Computed values

## AuIn in Cm
GGA-PBEsol results
shortest distance from Au to another atom: 2.789 Å

## MoSe2, sheet, isotropic in-plane strain of +0.5%
revPBE results
lowest optical phonon at the zone centre (negative if imaginary): 153.9 cm⁻¹